Simulation summary

[DFT (PBE)] Ba3P4 in Fdd2, (010) surface plane, 9.2 Å thick: specific surface energy = 0.45 J/m²
[PET-OMat-S (machine-learned potential)] zinc-blende GaP in F-43m, (110) surface, 3.8 Å film: specific surface energy = 0.58 J/m²; vs measured: surface energy 0.94 J/m² ((110) face, fracture energy, fracture experiments)
[DFT (PBE)] Ta2NbTe6 in Cm, (010) surface plane, 5.4 Å thick: specific surface energy = 0.46 J/m²
[PW91] β-PbF2, (111) surface plane, 6.9 Å thick (remark: doubtful: it includes the strain energy of another functional's geometry): specific surface energy = 0.18 J/m²
[PBE+U] chalcopyrite CuBS2, (110) surface plane, 7.1 Å thick (remark: doubtful: it includes the strain energy of another functional's geometry): specific surface energy = 0.24 J/m²
[MACE-MPA-0 (machine-learned potential)] HfW in Pm-3m, (110) surface plane, 9.3 Å thick: specific surface energy = 2.18 J/m²
[SevenNet-l3i5 (machine-learned potential)] InAlP2 in Pmc21, (010) surface, 13.8 Å film: specific surface energy = 0.66 J/m²
[DFT (PBEsol)] BaSbBr in Fdd2, (010) surface plane, 7.7 Å thick: specific surface energy = 0.32 J/m²
[DFT (r2SCAN)] MgO, (110) surface plane, 6.0 Å thick (remark: doubtful: it includes the strain energy of another functional's geometry): specific surface energy = 2.45 J/m²; vs measured: MgO (Fm-3m): mean surface energy 1.2 J/m² (298 K)
[PET-OMAD-S (machine-learned potential)] CuGaSSe in Cc, (010) surface plane, 11.7 Å thick: specific surface energy = 0.41 J/m²
[BLYP] ScAlN2 in R3m, (11-20) surface plane, 6.6 Å thick (remark: doubtful: it includes the strain energy of another functional's geometry): specific surface energy = 1.24 J/m²
[DFT (PBE)] PtIn2 in Fm-3m, (111) surface plane, 14.9 Å thick: specific surface energy = 0.72 J/m²